Task: estimate the PBEsol result for CoCuAl3 (P3m1).
Answer: resistivity at 300 K 6.6 μΩ cm

Task: estimate the r²SCAN result for hexagonal Al12BaO19 (P6_3mc).
Answer: shear modulus 128 GPa and Young's modulus 318 GPa

Task: estimate the r²SCAN result for orthorhombic perovskite GaHoO3.
Answer: electronic permittivity by r2SCAN 4.18

Task: estimate the r²SCAN result for cubic In3O4 (Fd-3m).
Answer: volume 14.2 Å³/atom

Task: estimate the the Boltzmann equation for a metal (r2SCAN, scaled by Ziman's formula, with PBEsol's spin-orbit correction) result for hexagonal Bi2NiZr6 (P-62m).
Answer: phonon-limited resistivity at 77 K by Ziman's formula in r2SCAN, with any correction for spin-orbit coupling 10.64 μΩ cm

Task: estimate the r²SCAN result for tetragonal Bi4Ti5 (I4/m).
Answer: largest atomic moment 1.13 μB, magnetisation 0.30 T, size of the spin polarisation at Fermi level 6 % and lead of parallel spins over the best other order 7 meV per magnetic atom

Q: What does Boltzmann equation in r2SCAN give for orthorhombic ScAsO3 (Pnma) (temperature: 300)?
A: The mean lattice thermal conductivity in r2SCAN at 300 K is 6.62 W/(m K), the lattice thermal conductivity in its worst direction at 300 K by the Boltzmann equation in r2SCAN is 6.01 W/(m K), the ratio of the best direction's lattice thermal conductivity to the worst's at 300 K by the Boltzmann equation in r2SCAN is 1.26, the mean width of the phonons, as a share of their frequency, at 300 K by the Boltzmann equation in r2SCAN is 2.19 % and the share of the lattice thermal conductivity that is tunnelling between modes at 300 K by the Boltzmann equation in r2SCAN is 8.44 %.

Task: estimate the strained cells' stresses (r2SCAN+rVV10) result for chalcopyrite copper thiogallate (I-42d).
Answer: longitudinal modulus, as AMSET was given it 142 GPa

Q: What does r²SCAN give for orthorhombic AlZnSbTe (Pmn2_1) (temperature: 300, grain: 20)?
A: The lattice thermal conductivity along c at 300 K by the Boltzmann equation in r2SCAN is 13.72 W/(m K).

Task: estimate the r2SCAN+rVV10 result for LiGeSbTe3 (P3m1).
Answer: magnetic moment 0.00 μB/atom

Task: estimate the r2SCAN+rVV10 result for monoclinic BiTl2SbTe4 (P2/m).
Answer: volume 34.0 Å³/atom

Q: What does HSE06 give for cubic Cd3MgS4 (P-43m)?
A: The theoretical band gap is 2.65 eV.

Task: estimate the Kwant, on bands from HSE06 with spin-orbit coupling result for monoclinic Mg3K2S4 (P2/c) (remark: or more, for an indirect gap, without phonons).
Answer: tunnelling resistance at zero bias 5 log₁₀ of Ω cm²

Q: What does r²SCAN give for the (010) surface of orthorhombic Sn3InY2 (Cmmm)?
A: The surface energy is 0.75 J/m2.

Q: What does Boltzmann equation in r2SCAN give for chalcopyrite zinc silicon diarsenide?
A: The share of the lattice thermal conductivity that is tunnelling between modes at 300 K by the Boltzmann equation in r2SCAN is 0.72 %, the ratio of the best direction's lattice thermal conductivity to the worst's at 300 K by the Boltzmann equation in r2SCAN is 1.08, the lattice thermal conductivity in its worst direction at 300 K by the Boltzmann equation in r2SCAN is 20.96 W/(m K), the mean width of the phonons, as a share of their frequency, at 300 K by the Boltzmann equation in r2SCAN is 0.46 %, the mean lattice thermal conductivity at 300 K by the Boltzmann equation in r2SCAN is 22.06 W/(m K) and the mean lattice thermal conductivity in r2SCAN at 300 K in grains of 50 nm is 5.8 W/(m K).
In the lab, it shows a thermal conductivity of 14 W/(m K) (298 K).

Q: What does r²SCAN give for Ti2GaN (P63/mmc)?
A: The highest zone-centre line's slope with pressure is 4.42 cm⁻¹ per GPa, the highest zone-centre line's Grüneisen parameter is 1.27, the highest Raman-active line's slope with pressure is 2.37 cm⁻¹ per GPa, the least Grüneisen parameter of a zone-centre line above 50 cm⁻¹ is 1.10, the bulk modulus under hydrostatic pressure is 172 GPa and the highest vibration at Γ, without the longitudinal shift is 600 cm⁻¹.

Task: estimate the G0W0@r2SCAN, with spin-orbit coupling where it matters, at 300 K result for orthorhombic ZnHg2S3 (Cmc2_1) (start: r²SCAN, carriers: electrons).
Answer: density-of-states mass of the electrons by G0W0 0.12 mₑ

Task: estimate the r²SCAN result for tetragonal Mn9Zn3O16 (P-4m2) (remark: without LO-TO splitting).
Answer: highest zone-center phonon 670 cm-1

Task: estimate the the Boltzmann equation for a metal (on r2SCAN's electron-phonon coupling, with PBEsol's spin-orbit correction) result for cubic CdAu3 (Pm-3m).
Answer: mean free path of electrons at 300 K in r2SCAN, with any correction for spin-orbit coupling 12.1 nm, phonon-limited resistivity at 300 K in r2SCAN, with any correction for spin-orbit coupling 7.77 μΩ cm, resistivity at 300 K of a square wire 8 nm wide in r2SCAN, with any correction for spin-orbit coupling 19.0 μΩ cm, Drude lifetime of the electrons at 300 K in r2SCAN, with any correction for spin-orbit coupling 9.2 fs, ratio of the highest to the lowest resistivity by direction in r2SCAN, with any correction for spin-orbit coupling 1.00 and phonon-limited resistivity at 300 K along the best direction in r2SCAN, with any correction for spin-orbit coupling 7.77 μΩ cm

Task: estimate the r2SCAN+rVV10 result for orthorhombic PtHf6C4 (Cmcm).
Answer: free path beyond which half of the heat is carried at 300 K by the Boltzmann equation in r2SCAN 51.1 nm and share of the heat-carrying phonons' scattering that is by four-phonon collisions at 300 K by the Boltzmann equation in r2SCAN 4.8 %

Q: What does r²SCAN give for rhombohedral La4SiO2 (R-3m) (remark: the magnetic order is undecided)?
A: The magnetic moment is 0.15 μB/atom.

Task: estimate the Boltzmann equation in PET-MAD, on a structure that the potential relaxed and DFT didn't result for orthorhombic AgPS (Pnma) (temperature: 300).
Answer: mean width of the phonons, as a share of their frequency, at 300 K by the Boltzmann equation in a learned potential 9.57 %

Task: estimate the r²SCAN result for tetragonal Sr2OTe (P4/nmm).
Answer: density 4.23 g/cm³, energy above competing phases 255 meV/atom and cohesive energy 4.43 eV/atom

Q: What does HSE06 give for tetragonal HgCuAgGeTe4 (I-4)?
A: The volume is 30.5 Å³/atom.